First-principles data

crystal	symmetry	system	theory	work function [eV]
Ca₂MgCu₄	I4/mcm	(101) surface, film 9.0 angstroms in thickness	PBEsol	3.49
TaNb2C3	P4/nmm	(100) surface, 6.3 Å film	optB88-vdW	4.35